Calculated properties

At the HSE06 level, a neutral vacant Co site in Nb-Mo-Co-Al compound Nb3Mo3CoAl [R3, no. 146] (32 atoms per supercell, pure elements as reference) (remark: doubtful: it includes the strain energy of another functional's geometry) shows a formation energy of 3.26 eV.
According to AK13, a neutral K self-interstitial in potassium sodium palladium sulfide (KNaPdS2) [Cmc21, no. 36] (cell size N_atoms = 50) has a theoretical widest gap near the Fermi level of 1.681 eV and a theoretical gap between filled and empty levels of 0.000 eV.
At the r2SCAN level, yttrium scandium silver sulfide (YSc2Ag3S6) [P31m, no. 157] shows a formation energy of -1.49 eV per atom.
According to HSE12s+SOC, a film, in (11-20) orientation, of calcium zirconium phosphide (CaZrP2) (thickness t ≈ 9 Å (ordered-cell indices), Cd substitution at the outermost Ca sites) has a theoretical band gap of 0.21 eV.
At the HSE06 level, a (110)-oriented surface of Zr-Au-Ga compound ZrAu2Ga [Fm-3m, no. 225] (t_film = 11.6 Å) (remark: doubtful: it includes the strain energy of another functional's geometry) shows a surface energy of 1.17 J/m².
According to PBEsol+DMFT, the (110) surface of MnFe2PdNi2 [P4/mmm] (5.5 Å film) has a largest lasting moment of a d shell in the paramagnet of 3.943 μB and a largest instantaneous moment of a d shell of 4.019 μB.
According to PBEsol, a (100)-oriented surface of silver zinc aluminum selenide (AgZn2AlSe4) [I-42m, no. 121] (t_film = 11.5 Å) has a surface energy of 0.65 J/m².
At the HISS level, the (110) surface of NbMnIrAl [F-43m] (4.3 Å film) shows a theoretical band gap of 0.00 eV.
According to r2SCAN, Sc substituting for Ta (site 3 of 3) in Ta5Ru3 [P4/mmm] (1 in 20) has a substitution energy of -0.76 eV.
According to HSE06, a film, in (010) orientation, of silver aluminum telluride (AgAlTe2) (around 9 Å thick, {110} surface in the parent cubic setting) (remark: doubtful: this k-mesh is coarse for a metal) has an ionization potential of 5.27 eV.
At the r2SCAN level, the (010) surface of Fe5Si [Cmmm] (11.8 Å film) shows a density of states within about 0.2 eV of the Fermi level of 0.694 states/eV per atom, a spin polarisation near the Fermi level of -50.19 % and a largest spin moment on one atom of 2.953 μB.
At the vdW-DF-cx level, a (110)-oriented surface of Ti-Ru compound Ti3Ru2 [P4/mmm, no. 123] (t_film = 8.6 Å) shows a work function of 4.02 eV.
According to HSE06, the (010) surface of Ag2SnSe2Te [Cmc21] (7.5 Å film) has a surface energy of 0.13 J/m².
At the HSE06 level, a (11-20)-oriented surface of Cd5S2Se3 [R3m, no. 160] (t_film = 4.2 Å) shows a theoretical smallest direct gap of 2.867 eV.
According to PET-OMat-S (machine-learned potential), TiMnCo2 [P4/mmm] has a volume of 12.5 Å³ per atom.
According to r2SCAN, a (101)-oriented surface of Mg-Au-Bi compound Mg2Au3Bi [P4/mmm, no. 123] (t_film = 6.3 Å) has a theoretical band gap of 0.00 eV.